Computed values

When Ba4ZrO6 (space group R-3c) is calculated with AMSET without the carriers' screening of phonons (r²SCAN's bands fitted to HSE06's, with spin-orbit coupling), the hole mobility at 900 K (AMSET) is 0.0 cm2/V·s, the maximum p-type power factor at 900 K from AMSET is 0.9 μW/(cm K²), the p-type Seebeck coefficient S (10¹⁹ cm⁻³, 900 K, AMSET) is 542 uV/K, the dimensionless figure of merit at 900 K, optimized over hole concentration, for an assumed phonon thermal conductivity is 0.07, the hole mobility μh at 900 K along the second-highest-mobility axis (AMSET) is 0.0 cm2/V·s and the polar optical phonon scattering rate of holes in the pure crystal at 900 K is 1274.5 per ps.

When NaSrAs (space group P-62m) is calculated with AMSET without the carriers' screening of phonons (r²SCAN's bands fitted to HSE06's, with spin-orbit coupling), the hole mobility at 900 K (AMSET) is 3 cm2/V·s, the maximum p-type power factor at 900 K from AMSET is 4.7 μW/(cm K²), the p-type Seebeck coefficient S (10¹⁹ cm⁻³, 900 K, AMSET) is 458 uV/K, the dimensionless figure of merit at 900 K, optimized over hole concentration, for an assumed phonon thermal conductivity is 0.29, the hole mobility μh at 900 K along the second-highest-mobility axis (AMSET) is 1 cm2/V·s and the polar optical phonon scattering rate of holes in the pure crystal at 900 K is 518.2 per ps.

When Mg3SeS2 (space group Cc) is calculated with AMSET without the carriers' screening of phonons (r²SCAN's bands fitted to HSE06's, with spin-orbit coupling), the hole mobility at 900 K (AMSET) is 1 cm2/V·s, the maximum p-type power factor at 900 K from AMSET is 3.3 μW/(cm K²), the p-type Seebeck coefficient S (10¹⁹ cm⁻³, 900 K, AMSET) is 585 uV/K, the dimensionless figure of merit at 900 K, optimized over hole concentration, for an assumed phonon thermal conductivity is 0.27, the hole mobility μh at 900 K along the second-highest-mobility axis (AMSET) is 1 cm2/V·s and the polar optical phonon scattering rate of holes in the pure crystal at 900 K is 658.9 per ps.

When Zn2OS (space group I-42d) is calculated with AMSET without the carriers' screening of phonons (r²SCAN's bands fitted to HSE06's, with spin-orbit coupling), the hole mobility at 900 K (AMSET) is 1 cm2/V·s, the maximum p-type power factor at 900 K from AMSET is 7.0 μW/(cm K²), the p-type Seebeck coefficient S (10¹⁹ cm⁻³, 900 K, AMSET) is 570 uV/K, the dimensionless figure of merit at 900 K, optimized over hole concentration, for an assumed phonon thermal conductivity is 0.47, the hole mobility μh at 900 K along the second-highest-mobility axis (AMSET) is 1 cm2/V·s and the polar optical phonon scattering rate of holes in the pure crystal at 900 K is 529.8 per ps.

We ran AMSET without the carriers' screening of phonons (r²SCAN's bands fitted to HSE06's, with spin-orbit coupling) on MgBeGe2P4 (space group I-4) and found that its hole mobility at 900 K (AMSET) is 37 cm2/V·s, its maximum p-type power factor at 900 K from AMSET is 52.1 μW/(cm K²), its p-type Seebeck coefficient S (10¹⁹ cm⁻³, 900 K, AMSET) is 503 uV/K, its dimensionless figure of merit at 900 K, optimized over hole concentration, for an assumed phonon thermal conductivity is 1.98, its hole mobility μh at 900 K along the second-highest-mobility axis (AMSET) is 37 cm2/V·s and its polar optical phonon scattering rate of holes in the pure crystal at 900 K is 64.0 per ps.

We ran AMSET without the carriers' screening of phonons (r²SCAN's bands fitted to HSE06's, with spin-orbit coupling) on LiZnPS4 (space group I-4) and found that its hole mobility at 900 K (AMSET) is 2 cm2/V·s, its maximum p-type power factor at 900 K from AMSET is 3.9 μW/(cm K²), its p-type Seebeck coefficient S (10¹⁹ cm⁻³, 900 K, AMSET) is 528 uV/K, its dimensionless figure of merit at 900 K, optimized over hole concentration, for an assumed phonon thermal conductivity is 0.30, its hole mobility μh at 900 K along the second-highest-mobility axis (AMSET) is 2 cm2/V·s and its polar optical phonon scattering rate of holes in the pure crystal at 900 K is 588.5 per ps.

When AlSiCN (space group Pmn21) (temperature: 900, bands: hse06, carriers: holes, doping: 19) is calculated with AMSET without the carriers' screening of phonons (r²SCAN's bands fitted to HSE06's, with spin-orbit coupling), the hole mobility at 900 K (AMSET) is 11 cm2/V·s, the hole mobility μh at 900 K along the second-highest-mobility axis (AMSET) is 10 cm2/V·s, the Fröhlich scattering fraction for holes in the impurity-free crystal at 900 K is 90 %, the polar optical phonon scattering rate of holes in the pure crystal at 900 K is 170.2 per ps, the μp from AMSET at 900 K and 10¹⁹ holes/cm³ is 8 cm2/V·s and the AMSET electrical conductivity at 900 K for a hole concentration of 10¹⁹ cm⁻³ is 14 S/cm.

When Cu2MgSiS4 (space group Pmn21) is calculated with AMSET without the carriers' screening of phonons (r²SCAN's bands fitted to HSE06's, with spin-orbit coupling), the hole mobility at 900 K (AMSET) is 4 cm2/V·s, the maximum p-type power factor at 900 K from AMSET is 9.1 μW/(cm K²), the p-type Seebeck coefficient S (10¹⁹ cm⁻³, 900 K, AMSET) is 521 uV/K, the dimensionless figure of merit at 900 K, optimized over hole concentration, for an assumed phonon thermal conductivity is 0.57, the hole mobility μh at 900 K along the second-highest-mobility axis (AMSET) is 3 cm2/V·s and the polar optical phonon scattering rate of holes in the pure crystal at 900 K is 245.0 per ps.

When HfSnO3 (space group R-3) is calculated with AMSET without the carriers' screening of phonons (r²SCAN's bands fitted to HSE06's, with spin-orbit coupling), the hole mobility at 900 K (AMSET) is 7 cm2/V·s, the maximum p-type power factor at 900 K from AMSET is 2.4 μW/(cm K²), the p-type Seebeck coefficient S (10¹⁹ cm⁻³, 900 K, AMSET) is 331 uV/K, the dimensionless figure of merit at 900 K, optimized over hole concentration, for an assumed phonon thermal conductivity is 0.19, the hole mobility μh at 900 K along the second-highest-mobility axis (AMSET) is 9 cm2/V·s and the polar optical phonon scattering rate of holes in the pure crystal at 900 K is 396.5 per ps.

When BaZn2Si2O7 (space group Cmcm) is calculated with AMSET without the carriers' screening of phonons (r²SCAN's bands fitted to HSE06's, with spin-orbit coupling), the hole mobility at 900 K (AMSET) is 0.0 cm2/V·s, the maximum p-type power factor at 900 K from AMSET is 0.5 μW/(cm K²), the p-type Seebeck coefficient S (10¹⁹ cm⁻³, 900 K, AMSET) is 551 uV/K, the dimensionless figure of merit at 900 K, optimized over hole concentration, for an assumed phonon thermal conductivity is 0.05, the hole mobility μh at 900 K along the second-highest-mobility axis (AMSET) is 0.0 cm2/V·s and the polar optical phonon scattering rate of holes in the pure crystal at 900 K is 2221.5 per ps.

We ran AMSET without the carriers' screening of phonons (r²SCAN's bands fitted to HSE06's, with spin-orbit coupling) on Ba3BiBO3 (space group P63/mmc) and found that its hole mobility at 900 K (AMSET) is 2 cm2/V·s, its maximum p-type power factor at 900 K from AMSET is 3.3 μW/(cm K²), its p-type Seebeck coefficient S (10¹⁹ cm⁻³, 900 K, AMSET) is 518 uV/K, its dimensionless figure of merit at 900 K, optimized over hole concentration, for an assumed phonon thermal conductivity is 0.28, its hole mobility μh at 900 K along the second-highest-mobility axis (AMSET) is 0.0 cm2/V·s and its polar optical phonon scattering rate of holes in the pure crystal at 900 K is 800.8 per ps.

When ordered Cd0.25Zn0.75S (space group I-42m) (temperature: 900, bands: hse06, carriers: holes, doping: 19) is calculated with AMSET without the carriers' screening of phonons (r²SCAN's bands fitted to HSE06's, with spin-orbit coupling), the hole mobility at 900 K (AMSET) is 6 cm2/V·s, the hole mobility μh at 900 K along the second-highest-mobility axis (AMSET) is 6 cm2/V·s, the Fröhlich scattering fraction for holes in the impurity-free crystal at 900 K is 93 %, the polar optical phonon scattering rate of holes in the pure crystal at 900 K is 308.3 per ps, the μp from AMSET at 900 K and 10¹⁹ holes/cm³ is 5 cm2/V·s and the AMSET electrical conductivity at 900 K for a hole concentration of 10¹⁹ cm⁻³ is 9 S/cm.

We ran AMSET without the carriers' screening of phonons (r²SCAN's bands fitted to HSE06's, with spin-orbit coupling) on KBaSb (space group P-62m) and found that its hole mobility at 900 K (AMSET) is 2 cm2/V·s, its maximum p-type power factor at 900 K from AMSET is 2.0 μW/(cm K²), its p-type Seebeck coefficient S (10¹⁹ cm⁻³, 900 K, AMSET) is 439 uV/K, its dimensionless figure of merit at 900 K, optimized over hole concentration, for an assumed phonon thermal conductivity is 0.15, its hole mobility μh at 900 K along the second-highest-mobility axis (AMSET) is 0.0 cm2/V·s and its polar optical phonon scattering rate of holes in the pure crystal at 900 K is 713.6 per ps.

When TiGe2O6 (space group P42/mnm) (temperature: 900, bands: hse06, carriers: holes, doping: 19) is calculated with AMSET without the carriers' screening of phonons (r²SCAN's bands fitted to HSE06's, with spin-orbit coupling), the hole mobility at 900 K (AMSET) is 2 cm2/V·s, the hole mobility μh at 900 K along the second-highest-mobility axis (AMSET) is 2 cm2/V·s, the Fröhlich scattering fraction for holes in the impurity-free crystal at 900 K is 100 %, the polar optical phonon scattering rate of holes in the pure crystal at 900 K is 579.5 per ps, the μp from AMSET at 900 K and 10¹⁹ holes/cm³ is 2 cm2/V·s and the AMSET electrical conductivity at 900 K for a hole concentration of 10¹⁹ cm⁻³ is 3 S/cm.